Simulation summary

DFT-LDA predicts that Fe$_{2}$Ga$_{2}$O$_{5}$ (P$\bar{3}$m1, No. 164) (non-spin-polarized) has a density of states within about 0.4 eV of the Fermi energy of 1.138 states/eV per atom.

r2SCAN meta-GGA predicts that Ti$_{3}$Co$_{4}$Rh (R$\bar{3}$m, No. 166) has a theoretical density of 8.034 g/cm^3, a ⟨d$_{NN}$⟩ of 2.392 angstrom, a unit cell dimension a of 4.104 angstrom, a unit cell dimension c of 20.50 angstrom and a ⟨d⟩ from the Rh site to its 14 NNs of 2.689 angstrom.

MACE-MPA-0 (machine-learned potential) predicts that ScTa2Ga4 (I4/mmm) (on the lattice of ScV2Ga4) has a G$_{VRH}$ of 86.29 GPa, a Young's modulus E in the Hill approximation of 231.2 GPa, an elastic stiffness constant C$_{11}$ of 333.1 GPa, an elastic stiffness constant C$_{12}$ of 206.5 GPa, an elastic stiffness constant C$_{13}$ of 184.3 GPa and an elastic stiffness constant C$_{33}$ of 350.6 GPa.

rVV10 gives WS$_{2}$ (tungsten disulfide) (R$\bar{3}$m, No. 166) an elastic stiffness constant C$_{13}$ of 19.96 GPa, an elastic stiffness constant C$_{33}$ of 67.38 GPa, an elastic stiffness constant C$_{44}$ of 14.91 GPa and a ν$_{VRH}$ of 0.214.

r2SCAN meta-GGA gives Ti$_{4}$IrZn$_{3}$ (Pmmm, No. 47) (remark: doubtful: it relaxed to a cell whose proportions differ from the given one's by over 8%; without LO-TO splitting) a highest Γ-point phonon frequency of 314 1/cm.

RPA@r2SCAN predicts that ScCu$_{2}$Zn (P4/mmm, No. 123) has a ΔE$_{f}$ of -0.2 eV per atom.

DFT (PBEsol) gives TaCu$_{5}$ (P4/mmm, No. 123) a density of states within about 0.2 eV of the Fermi energy of 0.492 states/eV per atom.

optB88-vdW gives Mn5Ni (P-62m) an average volume per atom of 11 A^3/atom.